Simulation summary

PBEsol run on W2MoSi6, film with its surfaces parallel to the (100) planes, ~12 Å slab cut parallel to the {112} planes of the tetragonal parent structure finished: electronic DOS in a window of about ±0.2 eV centered on the Fermi energy = 0.337 states/eV per atom